DFT results

compound  space group  functional  remark  mixing enthalpy with respect to P3m1 TaZrCN and P3m1 VZrCN [meV/atom]
TaV3Zr4C4N4  P3m1  r2SCAN  doubtful: it includes the strain energy of another functional's geometry  -0.294